According to PBEsol, ordered WGe0.5Si1.5 (space group Amm2, no. 38) (+1.5% biaxial strain parallel to (100)) has a cell volume per atom of 14.1 A^3/atom.
At the PBE+D3(BJ) level, Mo3ReS8 (space group Pmm2) (-1% uniaxial strain along [100]) shows a distance from molybdenum to the furthest atom in its first coordination sphere of 2.443 Å and an average transverse strain of 0.216 %.